Simulation summary

According to DFT (r2SCAN), HfO2 (P42/nmc) has an elastic constant C33 of 333.1 GPa, an elastic constant C44 of 22.75 GPa and a Poisson's ratio (Hill average) of 0.346. Experiment gives HfO2 (phase not stated) a Poisson's ratio of 0.2.

At the GW (G₀W₀@PBE) level, NbW2ReS8 (Pmm2) shows a calculated smallest direct gap of 1.760 eV.

At the DFT (PBEsol) level, PtMoSi (P-62m) (at 3 GPa) shows a volume of 14.3 Å³/atom.

At the DFT (PBEsol) level, Ti3MoAl8 (Imm2) (-1% uniaxial strain along [100]) shows a volume of 15.3 Å³/atom.